First-principles data

[PET-OMat-S (machine-learned potential)] B1 GaN, +4.5% (110) biaxial strain, out-of-plane dimension fixed: lowest zone-center optical phonon frequency (negative if imaginary) = -163.4 cm⁻¹